Calculated properties

- Si$_2$CGe (R3m), (11-20) surface, 5.1 Å film: PBEsol mean nearest-neighbour (NN) spacing 2.060 Å, geometric slab thickness excluding atomic radii 4.654 Å, shortest interatomic distance d$_{min}$ 1.793 Å
- molybdenum phosphide, slab model of the (10-10) surface, about 14 Å thick, with C for the outermost P: PBE mean nearest-neighbour (NN) spacing 2.360 Å, separation of the outermost nuclei along the surface normal 11.84 Å, first-neighbor distance from a substitutional site to the film's host atoms 2.172 Å
- CoCu (C2/m), (100) surface, 8.1 Å film: PBEsol mean nearest-neighbour (NN) spacing 2.394 Å, geometric slab thickness excluding atomic radii 6.219 Å, shortest interatomic distance d$_{min}$ 2.344 Å
- WMo3N2 (Imm2), (010) surface, 8.5 Å film: PBE mean nearest-neighbour (NN) spacing 2.081 Å, geometric slab thickness excluding atomic radii 6.726 Å, shortest interatomic distance d$_{min}$ 2.004 Å
- InGaMgO4 (R3m), (11-20) surface, 6.6 Å film: LDA mean nearest-neighbour (NN) spacing 1.930 Å, geometric slab thickness excluding atomic radii 5.219 Å, shortest interatomic distance d$_{min}$ 1.836 Å
- Fe$_3$CoB$_2$ (Fmm2), (110) surface, 5.4 Å film: PBE mean nearest-neighbour (NN) spacing 2.056 Å, geometric slab thickness excluding atomic radii 4.711 Å, shortest interatomic distance d$_{min}$ 1.971 Å
- TaNb5N6 (P-62m), (10-10) surface, 8.9 Å film: PBE mean nearest-neighbour (NN) spacing 2.162 Å, geometric slab thickness excluding atomic radii 7.232 Å, shortest interatomic distance d$_{min}$ 2.062 Å
- ZrSnTe (P4/nmm), (100) surface, 10.3 Å film: PBE mean nearest-neighbour (NN) spacing 2.965 Å, geometric slab thickness excluding atomic radii 8.746 Å, shortest interatomic distance d$_{min}$ 2.876 Å
- copper indium oxide (P3m1), (11-20) surface, 7.0 Å film: PBE mean nearest-neighbour (NN) spacing 1.987 Å, geometric slab thickness excluding atomic radii 5.610 Å, shortest interatomic distance d$_{min}$ 1.858 Å
- In2CS (P3m1), (11-20) surface, 5.7 Å film: PBEsol mean nearest-neighbour (NN) spacing 2.235 Å, geometric slab thickness excluding atomic radii 4.084 Å, shortest interatomic distance d$_{min}$ 2.099 Å
- hafnium titanate (P2$_1$/m), (010) surface, 7.3 Å film: PBE mean nearest-neighbour (NN) spacing 1.882 Å, geometric slab thickness excluding atomic radii 6.358 Å, shortest interatomic distance d$_{min}$ 1.803 Å
- fcc metallic lithium, (001) surface, 6.5 Å film: PBEsol mean nearest-neighbour (NN) spacing 3.059 Å, geometric slab thickness excluding atomic radii 4.319 Å, shortest interatomic distance d$_{min}$ 3.059 Å